Simulation summary

aqueous cleavage of the Si-N bond of SiCl(OH)2-NHSiH3 (a cluster model of nitride with leftover Cl) by H3PO4, 3 further explicit waters, etchant at 1 mol/L, associative path
functional: ωB97M-V/C-PCM//B3LYP-D4
remark: this method missed its lab check
Gibbs energy of the product complex relative to the separated reactants (25 °C): -29.9 kJ/mol

cleavage of the Ge–Ge bond in the Ge cluster model Ge(OH)₃-GeH₃ by aqueous OH⁻, 3 further explicit waters, etchant at 1 mol/L, associative path
functional: ωB97M-V/C-PCM//B3LYP-D4
remark: this method missed its lab check
Gibbs energy of the product complex relative to the separated reactants (25 °C): -5.0 kJ/mol